Compound	Symmetry	Case	observed	Functional	Remark	Result
PdAl2	Fm-3m	at 4 GPa	-	DFT-LDA	-	volume 16.2 Å³/atom
BC2V6	R-3	-0.5% biaxial strain in the (0001) plane	-	PBEsol+DMFT	-	largest lasting moment of a d shell in the paramagnet 0.136 μB; largest instantaneous moment of a d shell 1.771 μB; mass enhancement of the quasiparticles 1.183
In2AlP3	Cm	-	-	HSE06@PBE	-	calculated band gap 2.18 eV
Hf3TiN2	Amm2	+1% biaxial strain in the (001) plane	-	HSEsol	-	density of states within about 0.2 eV of the Fermi level 0.319 states/eV per atom
LaYAl2O6	P-3m1	-	-	GGA-PBEsol	-	calculated band gap 3.45 eV
MnCo3	P63/mmc	-	-	HISS	-	volume 13.2 Å³/atom
Ta3MoC4	I4/mmm	-	-	rVV10	doubtful: it includes the strain energy of another functional's geometry	energy of formation -0.36 eV/atom
MgHg$_3$SSe$_3$	P3m1, No. 156	-	-	r2SCAN meta-GGA	-	bulk modulus 51 GPa
MoPtGa	Cmmm, No. 65	-	-	GGA-PBEsol	-	volume 15.0 Å³/atom
Ba$_3$Al$_2$Se$_6$	I4/mmm, No. 139	-	-	r²SCAN+D3(BJ)	doubtful: it includes the strain energy of another functional's geometry	energy of formation -1.73 eV/atom
C$_{12}$H$_{12}$Cl$_4$CuN$_2$	P$\bar{1}$, No. 2	-	-	BEEF-vdW	-	energy of formation -0.22 eV/atom
C12H12S4	P21/c	at 1 GPa	-	r²SCAN+D3(BJ)	-	longest distance from C to its first shell of neighbours 1.492 Å; change in volume -5.756 %
Zn4STe3	R3m	-	-	GGA-PBEsol	-	hole mass (harmonic mean over directions) 0.190 m_e
WGe$_2$	I4/mmm, No. 139	-	-	LAK	-	volume 15.3 Å³/atom
Ti3Co3RhAl	C2221	-	-	GGA-PBEsol	-	net moment 0.28 μB/atom
TiV$_2$CrN$_4$	Imma, No. 74	Imma order with 62% unlike pairs	-	HSE06 hybrid DFT	doubtful	net moment 0.07 μB/atom
Zr$_3$NiO	Cmcm, No. 63	+2.25% biaxial strain in the (010) plane, other dimensions held	-	GGA-PBEsol	doubtful: the average over energy may be far from the value at the Fermi level itself, and can even change the other way	density of states within about 0.2 eV of the Fermi level 0.691 states/eV per atom
Na$_3$TeF	Pm$\bar{3}$m, No. 221	+0.5% biaxial strain in the (001) plane	-	HSE06 hybrid DFT	-	calculated band gap 3.05 eV
Hf$_3$FeRh$_2$	P4/mmm, No. 123	-	-	MGGAC	-	density of states within about 0.2 eV of the Fermi level 0.701 states/eV per atom; spin polarisation near the Fermi level 3.66 %; largest spin moment on one atom 1.266 μB
C$_6$H$_8$N$_8$O$_8$	C2/m, No. 12	-	-	HSE06+D3	-	calculated band gap 1.82 eV
Ca$_2$BiI	P3m1, No. 156	-	-	SCAN	doubtful	mean electron mass 0.21 m_e
Ba$_2$IrN$_6$	Fm$\bar{3}$m, No. 225	on the lattice of Ba2IrO6	-	r2SCAN meta-GGA	doubtful	mean distance from the N site to its first shell of neighbours 1.936 Å
Cd$_4$MgPbSe$_4$Te$_2$	Pmm2, No. 25	at 3 GPa	-	DD-r²SCANH	-	calculated smallest direct gap 2.308 eV
Ba2CaTaSe6	C2/m	-	-	OFR2	-	density of states within about 0.2 eV of the Fermi level 0.514 states/eV per atom
cinnabar (HgS)	P3$_2$21, No. 154	-	formation enthalpy -13.9 kcal/mol (cinnabar (red))	PET-MAD-S 1.6 (machine-learned potential)	doubtful: it includes the strain energy of another functional's geometry	energy of formation -0.26 eV/atom
Ag3CuSe2	R32	-	-	BEEF-vdW	-	density of states within about 0.2 eV of the Fermi level 0.067 states/eV per atom
Ta5WMn4	P4/mmm	at 3 GPa	-	optPBE-vdW	-	density of states within about 0.2 eV of the Fermi level 0.519 states/eV per atom
V$_2$Pd$_3$Pt$_3$	Pmmm, No. 47	-	-	AM05	doubtful: it includes the strain energy of another functional's geometry	energy of formation -0.37 eV/atom
Co$_4$RhNi	P$\bar{6}$m2, No. 187	-	-	DFT-LDA	-	elastic constant C13 151.5 GPa; elastic constant C33 479.5 GPa; elastic constant C44 108.4 GPa; largest spin moment on one atom 1.615 μB; magnetocrystalline anisotropy (positive for an easy axis) 0.040 meV/atom; magnetocrystalline anisotropy per volume (positive for an easy axis) 0.601 MJ/m³
ScTi$_2$CrO$_6$	R3, No. 146	-	-	WC	doubtful	net moment 0.11 μB/atom
perovskite SrBiO$_3$	-	-	-	HSE06 hybrid DFT	-	calculated band gap 1.22 eV
PbHg3SSe3	P3m1	-4.5% biaxial strain in the (0001) plane	-	HSE06 hybrid DFT	-	volume 29.2 Å³/atom